Calculated properties

| Crystal | Case | Method | Remark | Transition-state energy for polarization switching, relative to the initial polar state [meV per formula unit] |
|---|---|---|---|---|
| Pca2₁ ZrO2 with 6.25% Gd on cation sites, compensated by vacancies on 1.56% of O sites | (111) layer, 0% biaxial strain, one quasi-random Zr30Gd2O63 structure, lowest polarization-inversion path found with no constraint on the path, 32 formula units | PBEsol | not checked against measurements | 16.8 |